Simulation summary

At the GW (G0W0@r2SCAN) level, SnSi3O8 (space group Cmmm, No. 65) shows a calculated band gap of 6.18 eV.
According to GFN1-xTB (tight binding), Mo2NbSnS8 (space group Amm2, No. 38) (under uniaxial strain of -1.6% in the [001] direction) has a calculated band gap of 0.00 eV.